Sc3Al3PNO6 (Cm); r²SCAN+D3(BJ)-ATM; formation enthalpy -2.7 eV per atom
Zn3HgS3Se (Pm); vdW-DF3-opt2; average volume per atom 22 Å^3/atom
NaCd2InBr6 (R3); PBEsol; Debye temperature from elastic constants 129.9 K
FrRuCl2F4 (P-1); HSE12 (remark: not the ground state; doubtful); hole effective mass m_h* harmonically averaged over directions 2.138 m₀
SrMg3O4 (Cmmm); PET-OMAD-S (machine-learned potential); isotropic shear modulus μ (Hill approximation) 79.46 GPa; polycrystalline Young's modulus (Hill) 198.0 GPa; isotropic Poisson ratio (VRH) 0.246; longitudinal acoustic velocity (polycrystalline average) 7.567 km s⁻¹; polycrystalline transverse sound velocity 4.391 km s⁻¹; Debye temperature from elastic constants 646.3 K
ordered Mg0.5Zn0.5Se (R-3m), -1.2% isotropic strain within the (10-10) plane; PBEsol on HSE06 bands with spin–orbit coupling; 300 K electron mobility averaged over x, y and z 140.7 cm²/(V s); electron mobility (strain-plane average, 300 K) 139.5 cm²/(V s); out-of-plane electron mobility at room temperature under in-plane strain 143.0 cm²/(V s)
La2ScRhZn2 (I4/mmm); SG4; formation enthalpy -0.4 eV per atom
Na2LiMoF6 (Fm-3m); PBEsol; lowest zone-center optical phonon frequency (negative if imaginary) -128.8 cm^-1
Dy2O2Se (P-3m1); PBEsol; N(E) within ~0.2 eV of E_F 2.490 states/eV per atom; spin polarization ratio near the Fermi energy -99.97 %; maximum atom-resolved spin moment 4.803 μB; vs experiment: ordered moment = 9 μB (for Dy, 1.5 K)
ordered PtS1.5Te0.5 (P3m1); rev-vdW-DF2 (remark: without LO-TO splitting); highest-frequency Γ mode without LO–TO splitting 328 cm^-1
CsLiCdSe2 (I-4m2); r2SCAN; average volume per atom 29 Å^3/atom
HfCdGa2 (P4/mmm); HSE06 (remark: without LO-TO splitting); highest-frequency Γ mode without LO–TO splitting 195 cm^-1